* skutterudite IrAs3 (100)/tetragonal NdOBr (001) junction: r2SCAN+rVV10 work of separation W_sep 0.30 J m-2, minimum interfacial distance 3.44 Å, interface dipole (ID) -0.06 eV
* P63/mmc InGaO3(11-20) on I4/mmm Ba3In2O6(001): r2SCAN+rVV10 work of separation W_sep 2.02 J m-2, minimum interfacial distance 2.02 Å, interface dipole (ID) 2.37 eV
* fluorite-type NiSi2 (111)/rock-salt LuN (100) junction: r2SCAN+rVV10 (remark: this method failed a lab check: work of separation) work of separation W_sep 1.77 J m-2
* YB-ended YB2 (11−21)/La (111) interface: r2SCAN+rVV10 work of separation W_sep 2.46 J m-2, work of adhesion (lesser of the work of separation and twice the metal surface energy) 1.70 J m-2, contact angle (CA) 0 °, equilibrium interfacial distance d0 1.93 Å
* hexagonal Ta5N6 (10-10)/tetragonal WO3 (001) junction: r2SCAN+rVV10 (remark: this method failed a lab check: work of separation) work of separation W_sep 2.70 J m-2
* O-ended PtCoO2 (01−11)/Rh (001) interface: r2SCAN+rVV10 work of separation W_sep 2.76 J m-2, work of adhesion (lesser of the work of separation and twice the metal surface energy) 2.76 J m-2, contact angle (CA) 96 °, equilibrium interfacial distance d0 1.52 Å
* orthorhombic VB (010)/rhombohedral BaTiO3 (11-20) junction: r2SCAN+rVV10 (remark: this method failed a lab check: work of separation) work of separation W_sep 2.12 J m-2
* I4/mcm W5Si3(101) on P63/mmc Mo2GaC(0001): r2SCAN+rVV10 work of separation W_sep 4.94 J m-2, minimum interfacial distance 2.46 Å, contact potential difference Φ(W5Si3) − Φ(Mo2GaC) 0.06 eV
* tetragonal CoPt (001)/cubic Fe (100) junction: r2SCAN+rVV10 work of separation W_sep 4.34 J m-2, minimum interfacial distance 2.28 Å, contact potential difference Φ(CoPt) − Φ(Fe) 0.89 eV
* C-ended WC (0001)/Bi (0001) interface: r2SCAN+rVV10 work of separation W_sep 1.64 J m-2, contact angle (CA) 0 °, equilibrium interfacial distance d0 1.76 Å
* cubic InP (110)/tetragonal CdGeAs2 (110) junction: r2SCAN+rVV10 ideal work of separation 1.50 J m-2, minimum distance across the interface 2.36 Å, interfacial dipole step Δ_dip 0.00 eV
* P213 RuSi(100) on Cmcm CaSO4(010): r2SCAN+rVV10 work of separation W_sep 0.46 J m-2, minimum interfacial distance 2.26 Å, interface dipole (ID) 0.72 eV